Simulation summary

## PtAl2 (space group Fm-3m), yttrium replacing aluminum, Δμi ≤ 0 and vacancy E_f ≥ 0 as the only bounds on the rich limits, no limits from other compounds
PBEsol on r2SCAN geometries results
remark: not checked against measurements; may not be converged with the cell's size
defect formation energy of dissolved Y, Pt-rich chemical potentials, bulk Y reference: -0.78 eV
defect formation energy of dissolved Y, Al-rich chemical potentials, bulk Y reference: 0.52 eV

## TiSi2 (space group Cmcm), V_Si–I complex, most favorable of the nonequivalent Si sites, I surrounded by 4 Ti and 8 Si, counting the cost of creating the vacancy, chemical potentials of I from gaseous I2 and of Si from its elemental phase
RPBE on rescaled r2SCAN geometries results
remark: not checked against measurements
solution energy E_sol excluding zero-point energy: 4.32 eV
energy of solution corrected for zero-point vibrations using r2SCAN frequencies: 4.34 eV

## MoSi2 (space group I4/mmm), In on Mo's site, rich limits set by the pure elements or spontaneous vacancies, ignoring other compounds
PBEsol on r2SCAN geometries results
remark: not checked against measurements; may not be converged with the cell's size
defect formation energy of dissolved In, Mo-rich chemical potentials, bulk In reference: 5.29 eV
defect formation energy of dissolved In, Si-rich chemical potentials, bulk In reference: 3.48 eV

## lanthanum interstitial in amorphous MgSiO3, q = +3, midgap Fermi level, mean over the most stable site in each supercell
r²SCAN results
remark: not checked against measurements; a learned potential made the glass
solution energy with respect to elemental bulk La: -4.55 eV
solution energy with a gas-phase La atom as reference: -8.47 eV

## Ti2CN (space group I41/amd), O trapped at a vacancy of Ti, O next to 5 Ti, host C displaced off the lattice sites, including the vacancy's formation, O taken from O2 gas, removed Ti referred to the pure element
PBEsol on rescaled r2SCAN geometries results
remark: not checked against measurements
solution energy E_sol excluding zero-point energy: 2.11 eV
energy of solution corrected for zero-point vibrations using r2SCAN frequencies: 2.13 eV

## vitreous LaAlO3, one Ne atom, site of lowest insertion energy in one supercell, nearest atom of the unperturbed glass 2.4 Å from its center, tightest contact Ne–O 2.60 Å
PBE0-D3(BJ) on r2SCAN+rVV10 geometries results
remark: not checked against measurements; a learned potential made the glass
insertion energy (from the gas phase, negative when bound): 0.32 eV

## RhAl (space group Pm-3m), Ru on Rh's site, rich limits set by the pure elements or spontaneous vacancies, ignoring other compounds
optB86b-vdW on r2SCAN geometries results
remark: not checked against measurements
defect formation energy of dissolved Ru, Rh-rich chemical potentials, bulk Ru reference: 0.22 eV
defect formation energy of dissolved Ru, Al-rich chemical potentials, bulk Ru reference: -1.51 eV

## Co (space group P6_3/mmc), carbon interstitial, FM order, most stable configuration, 6 Co around C, C from CH4 decomposition with H2 evolution
PBEsol on rescaled RPBE geometries results
remark: the same calculation in RPBE missed its lab check on heats of solution
solution energy E_sol excluding zero-point energy: 1.95 eV
energy of solution E_sol corrected for zero-point vibrations using RPBE frequencies: 1.42 eV

## ZrC (space group Fm-3m), iron replacing zirconium
optB86b-vdW on r2SCAN geometries results
remark: not checked against measurements
solution energy of Fe relative to bulk Fe and bulk Zr: 4.96 eV

## Nb4N3 (space group I4/mmm), Mn on N's site, the lowest of the inequivalent sites
RPBE on r2SCAN geometries results
remark: not checked against measurements
heat of solution of manganese (references: bulk Mn, N2): 5.47 eV

## an extra W atom in amorphous HfO2, charge 0, mean over cells' lowest sites
DD-PBE0 on r2SCAN geometries results
remark: not checked against measurements; a learned potential made the glass; the glass settled further in some cells
solution energy with a gas-phase W atom as reference: -3.14 eV

## NbB2 (space group P6/mmm), calcium replacing niobium
optB86b-vdW on r2SCAN geometries results
remark: not checked against measurements
solution energy of Ca relative to bulk Ca and bulk Nb: 0.73 eV

## Mo3Al (space group Pm-3n), Sc on Al's site, rich limits set by the pure elements or spontaneous vacancies, ignoring other compounds
optB86b-vdW on r2SCAN geometries results
remark: not checked against measurements
defect formation energy of dissolved Sc, Mo-rich chemical potentials, bulk Sc reference: 0.69 eV
defect formation energy of dissolved Sc, Al-rich chemical potentials, bulk Sc reference: 1.60 eV

## TiAl3 (space group I4/mmm), Os on Ti's site, rich limits set by the pure elements or spontaneous vacancies, ignoring other compounds
r²SCAN results
remark: not checked against measurements
defect formation energy of dissolved Os, Ti-rich chemical potentials, bulk Os reference: 0.52 eV
defect formation energy of dissolved Os, Al-rich chemical potentials, bulk Os reference: -1.22 eV

## an extra Mo atom in amorphous Y2O3, charge +1, Fermi level at mid-gap, mean over cells' lowest sites
PBEsol on r2SCAN geometries results
remark: not checked against measurements; a learned potential made the glass; the glass settled further in some cells; this method may prefer other sites
solution energy with respect to elemental bulk Mo: 2.59 eV
solution energy with a gas-phase Mo atom as reference: -4.53 eV

## silver interstitial in amorphous TiO2, q = +2, midgap Fermi level, mean over the most stable site in each supercell
PBEsol on r2SCAN geometries results
remark: not checked against measurements; a learned potential made the glass; charge or spin leaves the guest in some cells
solution energy with respect to elemental bulk Ag: 0.87 eV
solution energy with a gas-phase Ag atom as reference: -2.21 eV